Calculated properties

r2SCAN meta-GGA gives interstitial Ag in amorphous GeSe2 (in the -1 charge state, mean over the most stable site of each cell) (remark: a learned potential made the glass; the guest binds to a flaw of the glass in some cells) a Bader charge of Ag of 0.34 e and a total magnetization of 0.0 μ_B.

r2SCAN meta-GGA predicts that vacancy-mediated Ag diffusion in cubic RuSi (space group Pm-3m) (substituting for Si, as a complex with a vacant Si site) has a QB(Ag, TS) from Bader charge analysis of 0.01 e, an Ag magnetic moment at the saddle point of 0 μ_B, a transition-state relaxation volume of 6.7 Å³ and a minimum Ag-Ru distance at the transition state of 2.41 Å.

r2SCAN meta-GGA predicts that an interstitial Ag in OSG (SiCOH) (a quarter of bridging linkages CH2) (in the -1 charge state, mean over the most stable site of each cell) (remark: the glass is a bond-switching model) has a Bader charge of Ag of 0.13 e and a total magnetization of 0.0 μ_B.